Computed values

* C14H14Cl2N4Zn (P2_1): r2SCAN+rVV10 energy spacing of the two uppermost valence bands 0.00 eV
* C5H5AgClN5O4 (P-1): r2SCAN+rVV10 energy spacing of the two uppermost valence bands 0.23 eV
* Li2ZrF6 (C2/c): DFT-r2SCAN energy spacing of the two uppermost valence bands 0.05 eV
* CuAs4S3Cl (Pbcm): r2SCAN+rVV10 energy spacing of the two uppermost valence bands 0.01 eV
* Rb3CuSi4 (Pmmn): DFT-r2SCAN energy spacing of the two uppermost valence bands 0.00 eV
* C13H14N2O3S (P-1): r2SCAN+rVV10 energy spacing of the two uppermost valence bands 0.07 eV
* K2As2P (Fmmm): r2SCAN+rVV10 energy spacing of the two uppermost valence bands 0.64 eV
* AgPSe2 (P2_12_12_1): r2SCAN+rVV10 energy spacing of the two uppermost valence bands 0.00 eV
* LaCuBr4 (C2/c): r2SCAN+rVV10 energy spacing of the two uppermost valence bands 0.11 eV
* Cd3GeCl8 (R-3m): r2SCAN+rVV10 energy spacing of the two uppermost valence bands 1.10 eV
* Pb2SiS4 (P2_1/c): DFT-r2SCAN energy spacing of the two uppermost valence bands 0.00 eV
* Cs3Cd2SnCl9 (P-3m1): r2SCAN+rVV10 energy spacing of the two uppermost valence bands 1.92 eV
* Cs3CdCl5 (I4/mcm): r2SCAN+rVV10 energy spacing of the two uppermost valence bands 0.00 eV
* Tl5YF8 (I-4): DFT-r2SCAN energy spacing of the two uppermost valence bands 0.47 eV
* NaNbO3 (Pmc21): DFT-r2SCAN energy spacing of the two uppermost valence bands 0.00 eV
* C8H10N2O2 (P2_1): r2SCAN+rVV10 energy spacing of the two uppermost valence bands 0.01 eV
* Ca2PdO4 (Pbam): DFT-r2SCAN energy spacing of the two uppermost valence bands 0.24 eV
* SO3 (P2_1/c): r2SCAN+rVV10 energy spacing of the two uppermost valence bands 0.06 eV
* CsScP2Se2S5 (C2): r2SCAN+rVV10 energy spacing of the two uppermost valence bands 0.10 eV
* BaHgGeS4 (Ama2): r2SCAN+rVV10 energy spacing of the two uppermost valence bands 0.00 eV
* ZnAt2 (P4_2/nmc): r2SCAN+rVV10 energy spacing of the two uppermost valence bands 0.00 eV
* C8H8N18O8 (P-1): r2SCAN+rVV10 energy spacing of the two uppermost valence bands 0.29 eV
* In2Si2O7 (Fd-3m): DFT-r2SCAN energy spacing of the two uppermost valence bands 0.00 eV
* Rb4AuHCl2 (P2/m): r2SCAN+rVV10 energy spacing of the two uppermost valence bands 0.71 eV
* NaMgInCl6 (P-31c): r2SCAN+rVV10 energy spacing of the two uppermost valence bands 0.00 eV
* C14H18N4O3 (P-1): r2SCAN+rVV10 energy spacing of the two uppermost valence bands 0.01 eV
* CaAl2Si2-type BaMg2As2 (P-3m1): r2SCAN+rVV10 energy spacing of the two uppermost valence bands 0.00 eV
* C11H9ClN2 (P-1): r2SCAN+rVV10 energy spacing of the two uppermost valence bands 0.05 eV
* BaLu6Ge7O24 (P21/m): DFT-r2SCAN energy spacing of the two uppermost valence bands 0.00 eV
* Na4CaCl6 (Cmcm): DFT-r2SCAN energy spacing of the two uppermost valence bands 0.00 eV
* Cs5RbH6 (C2/m): r2SCAN+rVV10 energy spacing of the two uppermost valence bands 0.25 eV
* Ga2Se2S (Cc): DFT-r2SCAN energy spacing of the two uppermost valence bands 0.14 eV